DFT results

r²SCAN+rVV10 run on noncrystalline SiO2 surface with 4.1 OH per 100 Å², etch step (*O)Si(OH)3 + H2O(g) → *OH + Si(OH)4(g) (H2O breaking the last Si-O back bond; once the site has reacted with 2 H2O), at the Si that starts bonded to O at 1.62, O at 1.63, O at 1.63 and O at 1.63 Å, whose 1.63 Å bond breaks, 1.45 nm² cell (remark: one patch of a glass that a learned potential made; one site of one small amorphous model; the surface is metastable, as it has a lower form) finished: highest occupied level of the slab (before the step, relative to vacuum) = -7.85 eV, lowest unoccupied level of the slab (before the step, relative to vacuum) = -1.60 eV, change in the cell's outward dipole (at the transition state, from the surface before the step) = -0.04 e Å
r²SCAN+rVV10 run on Si(111) with a monolayer of H (one on each outermost Si atom), etch step (*Si)GeH3 + H(g) → *Si• + GeH4(g) (H• breaking the last Ge-Si back bond, from the Ge side), 1.15 nm² cell (remark: its k-points omit Γ, so the gap may be too wide) finished: highest occupied level of the slab (before the step, relative to vacuum) = -5.06 eV, lowest unoccupied level of the slab (before the step, relative to vacuum) = -3.62 eV, highest occupied level of the slab (after the step, with any gaseous product gone, relative to vacuum) = -5.06 eV, lowest unoccupied level of the slab (after the step, with any gaseous product gone, relative to vacuum) = -3.95 eV